Within r2SCAN+rVV10 with HSE06 band edges + a hydrogenic model with r2SCAN's band mass, the Na$_\text{i}$ defect in alpha-tin monoxide (space group P4/nmm) (optimal growth conditions for doping, Na at -1.54 eV on a chemical-potential scale where the pure element is 0) (remark: an unsure finite-size correction; a lower state may be missing; not checked against measurements) is found to have a formation energy with Fermi level at valence band top (charge 0) of 2.63 eV.
Within r2SCAN+rVV10, the reaction SiH2Cl* → SiH2* + Cl* (decomposition of an adsorbed fragment; the group's Cl moves to a surface Si atom that is three or more bonds from its site, and its Si atom bonds to a surface Si atom that is two bonds from its site) at the two atoms of one dimer (Si-SiH2Cl and Si-Cl) on otherwise clean Si(001)-2×1, strained by −1.5% in its plane (2.29 nm² cell) (remark: not checked against measurements) is found to have a reaction energy (to the product, at the best site found) of -0.88 eV.
An In atom (bonded to 5 O; 2.31 Å from the defect) at an O vacancy (charge 0; the missing O was bonded to 4 In; nearest metals In at 1.8 Å, In at 2.2 Å, In at 2.3 Å, In at 2.4 Å and Ga at 3.6 Å) in amorphous InGaO_x (In/Ga = 3/1) was studied in HSE06 on r2SCAN geometries (remark: such values missed their lab check, which had only other elements; a learned potential made the glass), where its quadrupole coupling C_Q of ¹¹⁵In equals 247 MHz.
Within GGA-PBEsol, Al at the coincidence interface of Ru(0001) with N-terminated TiN(111) (one solute atom per 1.01 nm², matched at 16:13 surface cells, rotated by 13.9°, TiN strained by 0.3% and 0.3%) (remark: the same calculation in r2SCAN missed its lab check; an idealized interface, with no sites tried inside the TiN) is found to have a Rice-Wang change in the work of separation per solute atom (negative if embrittling) (solute on the TiN fracture surface) of -0.78 eV.